PBEsol run on CsCl-type CoSi(110) surface, slab thickness = 9.7 Å finished: surface formation energy = 1.14 J/m2
PET-OMAD-S+D3(BJ) (machine-learned potential) run on trigonal CaCd₂As₂(112̄0) surface (P3̄m1), slab thickness = 4.5 Å finished: surface formation energy = 1.01 J/m2
MACE-MPA-0 (machine-learned potential) run on orthorhombic CoNiSi₄(100) surface (Pmmn), slab thickness = 5.7 Å finished: surface formation energy = 1.42 J/m2
PBEsol run on tetragonal ordered Mg₀.₅Zn₀.₅O(110) surface (P4/mmm), slab thickness = 12.6 Å finished: surface formation energy = 1.08 J/m2
LDA run on C54 TiSi2 (Fddd), (001) surface, 6.4 Å film (remark: doubtful: it includes the strain energy of another functional's geometry) finished: surface formation energy = 2.29 J/m2
SevenNet-l3i5 (machine-learned potential) run on ZnSnO3 (C2/m), (001) surface, 22.6 Å film finished: surface formation energy = 0.78 J/m2
PET-OMAD-S (machine-learned potential) run on trigonal Sn₃Se₂Te(112̄0) surface (P3̄m1), slab thickness = 6.5 Å finished: surface formation energy = 0.55 J/m2
BKS (force field) run on rutile-type SiO₂(100) surface, slab thickness = 12.7 Å finished: surface formation energy = 3.05 J/m2 [measured: SiO2 (phase not stated): mean surface energy = 0.287 J/m² (surface free energy in vacuo)]
r2SCAN run on Cu3Au-type ScIr₃(111) surface, slab thickness = 9.0 Å (remark: doubtful: it includes the strain energy of another functional's geometry) finished: surface formation energy = 2.17 J/m2
PBE run on orthorhombic CoTe₂(010) surface (Pnnm), slab thickness = 9.3 Å (remark: doubtful: it includes the strain energy of another functional's geometry) finished: surface formation energy = 0.28 J/m2
PBE run on trigonal MnZnTe₂(101̄0) surface (P3̄m1), slab thickness = 7.1 Å finished: surface formation energy = 0.21 J/m2
r2SCAN run on monoclinic Zr₄AgCu(100) surface (C2/m), slab thickness = 17.1 Å (remark: doubtful: it includes the strain energy of another functional's geometry) finished: surface formation energy = 2.31 J/m2
PET-MAD-S 1.6 (machine-learned potential) run on PtNiSi2 (Pmc21), (010) surface, 5.8 Å film finished: surface formation energy = 2.20 J/m2
PBEsol run on chalcopyrite AgGaS₂(110) surface (I4̄2d), slab thickness = 14.0 Å finished: surface formation energy = 0.43 J/m2
PBE run on monoclinic Cd₄SSeTe₂(010) surface (Cm), slab thickness = 8.8 Å (remark: doubtful: it includes the strain energy of another functional's geometry) finished: surface formation energy = 0.18 J/m2
PBE run on tetragonal YRu₂Si₂(100) surface (I4/mmm), slab thickness = 4.1 Å (remark: doubtful: it includes the strain energy of another functional's geometry) finished: surface formation energy = 2.17 J/m2
PET-OMat-S+D3(BJ) (machine-learned potential) run on trigonal GaAlNP(112̄0) surface (P3m1), slab thickness = 3.5 Å finished: surface formation energy = 0.60 J/m2
SCAN run on corundum-type In₂O₃(101̄1) surface (R3̄c), slab thickness = 9.2 Å (remark: doubtful: it includes the strain energy of another functional's geometry) finished: surface formation energy = 1.70 J/m2
PET-OMat-S (machine-learned potential) run on hexagonal ZrBeSi(112̄0) surface (P6₃/mmc), slab thickness = 3.7 Å finished: surface formation energy = 2.13 J/m2
PW91 run on orthorhombic VPtNi(010) surface (Imm2), slab thickness = 5.5 Å (remark: doubtful: it includes the strain energy of another functional's geometry) finished: surface formation energy = 2.91 J/m2
PBEsol run on B1 GdN(001) surface, slab thickness = 19.7 Å finished: surface formation energy = 1.00 J/m2
PBEsol run on rhombohedral YAlO₃(112̄0) surface (R3̄c), slab thickness = 7.9 Å finished: surface formation energy = 1.44 J/m2
SevenNet-0 (machine-learned potential) run on tetragonal TiCoCuAl(110) surface (P4mm), slab thickness = 4.0 Å finished: surface formation energy = 1.56 J/m2
PET-OMat-S (machine-learned potential) run on hexagonal RuPt(112̄0) surface (P6̄m2), slab thickness = 5.5 Å finished: surface formation energy = 2.29 J/m2